formula; system; theory; core-level binding energy referenced to the Fermi level [eV]; shift in binding energy [eV]; initial-state CLS [eV]; screening contribution to the core-level shift [eV]
alpha-molybdenum disilicide; Mo 3d core level, reference: molybdenum, in space group 229; DFT (r2SCAN); 227.55; -0.35; -0.50; 0.14